{"compound": "Pt at the coincidence interface of Cu(111) with Ta-terminated WC-type TaN(0001)", "system": "one solute atom per 0.66 nm², matched at 4:3 surface cells, rotated by 30°, TaN strained by -0.6% and -0.6%", "method": "r²SCAN", "remark": "this method missed its lab check; an idealized interface, with no sites tried inside the TaN; the host has moments that may be an artifact; the conductor would break within itself first", "Rice-Wang ΔW_sep per solute, solute retained on the cleaved TaN surface (< 0 embrittling) [eV]": -0.58, "shift in the work of separation per unit interface area due to segregation, for cleavage leaving the solute on TaN [J m-2]": -0.14}
{"compound": "Ru substituting for Al at the coincidence interface of NiAl(110) with Ta-terminated WC-type TaN(0001)", "system": "interfacial solute density of one atom per 1.51 nm², 13:20 surface cells in coincidence at 16.1°, TaN side strained by 1.5% and -0.6%", "method": "GGA-PBEsol", "remark": "the same calculation in r2SCAN missed its lab check; an idealized interface, with no sites tried inside the TaN; the conductor would break within itself first", "Rice-Wang ΔW_sep per solute, solute retained on the cleaved NiAl surface (< 0 embrittling) [eV]": 1.43}
{"compound": "interfacial V in the Mo(110)/Ti-TiN(111) coincidence interface (Ti-terminated TiN)", "system": "interfacial solute density of one atom per 0.98 nm², 14:13 surface cells in coincidence at 0.8°, TiN side strained by 0.2% and -2.7%", "method": "r²SCAN", "remark": "this method missed its lab check; an idealized interface, with no sites tried inside the TiN", "Rice-Wang ΔW_sep per solute, solute retained on the cleaved TiN surface (< 0 embrittling) [eV]": 1.08, "shift in the work of separation per unit interface area due to segregation, for cleavage leaving the solute on TiN [J m-2]": 0.18}
{"compound": "Mn_Si at the (101) twin boundary in C54 TiSi2", "system": "A = 0.80 nm² per solute, unit cell set with c > b > a", "method": "RPBE", "remark": "not checked against measurements", "Rice-Wang change in work of separation per solute atom, solute left in its as-cleaved position (negative if embrittling) [eV]": -0.47}
{"compound": "NiAl (CsCl prototype), Σ5 (210)[001] symmetric tilt GB, P on Al site", "system": "A = 0.73 nm² per solute", "method": "RPBE", "remark": "not checked against measurements", "Rice-Wang ΔW_sep per solute, most favorable free-surface site on either side of the fracture (< 0 embrittling) [eV]": -1.01}
{"compound": "B sitting interstitially at the (211) twin boundary in MoSi2 (C11b structure)", "system": "A = 0.85 nm² per solute", "method": "RPBE", "remark": "not checked against measurements", "Rice-Wang ΔW_sep per solute, most favorable free-surface site on either side of the fracture (< 0 embrittling) [eV]": -0.74}
{"compound": "RhAl (CsCl prototype), Σ5 (310)[001] symmetric tilt GB, Zr on Al site", "system": "A = 0.84 nm² per solute", "method": "RPBE", "remark": "not checked against measurements", "Rice-Wang change in work of separation per solute atom, solute left in its as-cleaved position (negative if embrittling) [eV]": 0.23}
{"compound": "Al substituting for Co at the coincidence interface of Si-terminated CoSi2(111) with bcc Ta(110)", "system": "one solute per 1.22 nm² of interface, lattice-matched at 5:8 surface cells with a 24.7° twist, mismatch strain of 0.5% and -1.5% taken up by Ta", "method": "GGA-PBEsol", "remark": "the same calculation in r2SCAN missed its lab check; an idealized interface, with no sites tried inside the Ta; the conductor would break within itself first", "Rice-Wang ΔW_sep per solute, solute retained on the cleaved CoSi2 surface (< 0 embrittling) [eV]": -0.89}
{"compound": "interstitial F at the Σ5 (310)[001] symmetric tilt grain boundary in L12 Al3Sc", "system": "one solute atom per 1.06 nm²", "method": "RPBE", "remark": "not checked against measurements; on the faces it's nearly two separate defects", "Rice-Wang ΔW_sep per solute, most favorable free-surface site on either side of the fracture (< 0 embrittling) [eV]": -1.95}
{"compound": "Bi impurity at the Σ9 (114)[1-10] symmetric tilt grain boundary in face-centered cubic Cu", "system": "A = 1.08 nm² per solute", "method": "GGA-PBEsol", "remark": "only its sign in r2SCAN was checked against measurements", "Rice-Wang ΔW_sep per solute, most favorable free-surface site on either side of the fracture (< 0 embrittling) [eV]": -1.88}
{"compound": "Ta at the Σ7 (321)[-111] symmetric tilt grain boundary in fcc Ir", "system": "one solute atom per 0.83 nm²", "method": "GGA-PBEsol", "remark": "only its sign in r2SCAN was checked against measurements", "Rice-Wang change in work of separation per solute atom, solute left in its as-cleaved position (negative if embrittling) [eV]": 0.24}
{"compound": "As substituting for Si at the coincidence interface of tetragonal MoSi2(110) with N-terminated TiN(111)", "system": "one solute atom per 0.71 nm², matched at 4:9 surface cells, rotated by 0.1°, TiN strained by 0.9% and 0.6%", "method": "GGA-PBEsol", "remark": "the same calculation in r2SCAN missed its lab check; an idealized interface, with no sites tried inside the TiN; the fracture surfaces are metastable", "Rice-Wang ΔW_sep per solute, solute retained on the cleaved MoSi2 surface (< 0 embrittling) [eV]": -1.12}
{"compound": "substitutional Ni on Cu sites at the (112)[1-10] symmetric tilt grain boundary of θ-phase CuAl2", "system": "A = 0.83 nm² per solute", "method": "r²SCAN", "remark": "not checked against measurements; the fracture surfaces are metastable", "Rice-Wang ΔW_sep per solute, most favorable free-surface site on either side of the fracture (< 0 embrittling) [eV]": 0.42, "segregation-induced change in ideal work of fracture per unit area, solute at its most stable site on either fracture surface [J m-2]": 0.08, "surface segregation energy from a substitutional site in bulk CuAl2, solute at its most stable site on either fracture surface (negative if bound) [eV]": 0.13}
{"compound": "La solute atom at the Σ9 (221) symmetric tilt grain boundary about the [1-10] axis in body-centred cubic Mo", "system": "A = 0.89 nm² per solute", "method": "r²SCAN", "remark": "only its sign was checked against measurements", "Rice-Wang change in work of separation per solute atom, solute left in its as-cleaved position (negative if embrittling) [eV]": -1.39, "change in work of separation per unit area (solute left in its as-cleaved position) [J m-2]": -0.25}
{"compound": "C-doped Σ3 (112)[1-10] symmetric tilt grain boundary in bcc W", "system": "A = 0.74 nm² per solute", "method": "GGA-PBEsol", "remark": "only its sign in r2SCAN was checked against measurements", "Rice-Wang change in work of separation per solute atom, solute left in its as-cleaved position (negative if embrittling) [eV]": -0.15}
{"compound": "Mn substituting for Al at the coincidence interface of Al3Sc(111) with Si-terminated 3C-SiC(111)", "system": "interfacial solute density of one atom per 1.16 nm², 4:13 surface cells in coincidence at 13.9°, SiC side strained by 4.1% and 4.1%", "method": "GGA-PBEsol", "remark": "the same calculation in r2SCAN missed its lab check; an idealized interface, with no sites tried inside the SiC; the conductor would break within itself first", "Rice-Wang ΔW_sep per solute, solute retained on the cleaved Al3Sc surface (< 0 embrittling) [eV]": 0.63}
{"compound": "Mn-segregated Ru(0001)/TiN(001) coincidence interface", "system": "interfacial solute density of one atom per 1.01 nm², 16:11 surface cells in coincidence at 4.3°, TiN side strained by 3.1% and -0.2%", "method": "GGA-PBEsol", "remark": "the same calculation in r2SCAN missed its lab check; an idealized interface, with no sites tried inside the TiN", "Rice-Wang change in work of separation per solute atom, solute on the Ru fracture surface (negative if embrittling) [eV]": 0.15}
{"compound": "Cu substituting for Ir at the coincidence interface of IrAl(110) with Ta-terminated WC-type TaN(0001)", "system": "interfacial solute density of one atom per 1.14 nm², 9:16 surface cells in coincidence at 5.9°, TaN side strained by -0.4% and -4.2%", "method": "RPBE", "remark": "the same calculation in r2SCAN missed its lab check; an idealized interface, with no sites tried inside the TaN; the conductor would break within itself first", "Rice-Wang ΔW_sep per solute, solute retained on the cleaved IrAl surface (< 0 embrittling) [eV]": -0.54}
{"compound": "Ag impurity at the coincidence interface of (111)-oriented Cu and (110)-oriented Mo", "system": "one solute per 1.11 nm² of interface, lattice-matched at 10:8 surface cells with a 5.3° twist, mismatch strain of 0.3% and -1.7% taken up by Mo", "method": "RPBE", "remark": "the same calculation in r2SCAN missed its lab check; an idealized interface, with no sites tried inside the Mo; the conductor would break within itself first", "Rice-Wang change in work of separation per solute atom, solute on the Cu fracture surface (negative if embrittling) [eV]": -0.37}
{"compound": "Mn-for-Si substitutional defect at the coincidence heterointerface between C54 TiSi2(001) and two stacked graphene sheets", "system": "coverage one atom per 0.59 nm², 1:4 matching of surface cells, rotation 0.1°, graphene strain -2.8% and -3.4%, lattice setting a ≤ b ≤ c", "method": "r²SCAN+rVV10", "remark": "the same calculation in r2SCAN missed its lab check; an idealized interface, with no sites tried inside the graphene; the fracture surfaces are metastable", "Rice-Wang ΔW_sep per solute, solute retained on the cleaved TiSi2 surface (< 0 embrittling) [eV]": 0.04, "shift in the work of separation per unit interface area due to segregation, for cleavage leaving the solute on TiSi2 [J m-2]": 0.01}
{"compound": "Zr substituting for Hf at the (101) twin boundary in monoclinic HfO2", "system": "charge 0, one solute atom per 0.82 nm²", "method": "DD-PBE0", "remark": "not checked against measurements", "Rice-Wang ΔW_sep per solute, most favorable free-surface site on either side of the fracture (< 0 embrittling) [eV]": -0.06}
{"compound": "Ag_Ir at the Σ3 (112)[1-10] STGB in CsCl-type IrAl", "system": "A = 0.88 nm² per solute", "method": "RPBE", "remark": "not checked against measurements", "Rice-Wang ΔW_sep per solute, most favorable free-surface site on either side of the fracture (< 0 embrittling) [eV]": -1.28}
{"compound": "N at the coincidence interface of Mo(110) with two sheets of graphene", "system": "1.12 nm² per solute atom, 16:22 coincidence of surface unit cells, 6.2° in-plane rotation, strain in graphene of -0.1% and -2.6%", "method": "RPBE+D4", "remark": "the same calculation in r2SCAN missed its lab check; an idealized interface, with no sites tried inside the graphene; its dispersion energy is unsure; its electronic state is unsure", "Rice-Wang strengthening energy η per solute atom (η < 0 for embrittlement, solute on the graphene side after separation) [eV]": 5.10}
{"compound": "interfacial Si at coincident Cu(111)/w-AlN(0001) (Al-terminated)", "system": "interfacial solute density of one atom per 0.72 nm², 13:9 surface cells in coincidence at 13.9°, AlN side strained by -2.2% and -2.2%", "method": "GGA-PBEsol", "remark": "the same calculation in r2SCAN missed its lab check; an idealized interface, with no sites tried inside the AlN; the conductor would break within itself first", "Rice-Wang change in work of separation per solute atom, solute on the Cu fracture surface (negative if embrittling) [eV]": -0.18}